Simulation summary

formula  method  remark  result
P migration along the hcp Ru (11-23)[1-100] symmetric tilt GB  PBEsol  the same calculation in r2SCAN missed its lab check  activation energy including any defect formation (along [1-100]) 1.12 eV; activation energy including any defect formation (along [11-2-2]) 2.09 eV; activation energy in the easiest direction minus the bulk's -2.84 eV; activation energy in the easiest direction minus the bulk's, plus the segregation energy -4.53 eV
in-plane diffusion of Al in the Σ3 (112)/[1-10] symmetric tilt GB of BCC Mo  PBEsol  the same calculation in r2SCAN missed its lab check  activation energy including any defect formation (along [1-10]) 3.99 eV; activation energy including any defect formation (along [11-1]) 3.75 eV; activation energy in the easiest direction minus the bulk's -0.52 eV; activation energy in the easiest direction minus the bulk's, plus the segregation energy -0.51 eV
phosphorus diffusing through bulk rhodium  r²SCAN  this method missed its lab check  activation energy including any defect formation 2.07 eV
H migration along the Σ9 (114)[1-10] symmetric tilt GB of bcc W  PBEsol  the same calculation in r2SCAN missed its lab check  activation energy including any defect formation (along [1-10]) 0.28 eV; activation energy including any defect formation (along [22-1]) 1.16 eV; activation energy in the easiest direction minus the bulk's 0.07 eV; activation energy in the easiest direction minus the bulk's, plus the segregation energy -1.05 eV
indium diffusing through bulk copper  PBEsol  the same calculation in r2SCAN missed its lab check  activation energy including any defect formation 1.80 eV
cobalt diffusing through bulk iridium  r²SCAN  this method missed its lab check  activation energy including any defect formation 4.07 eV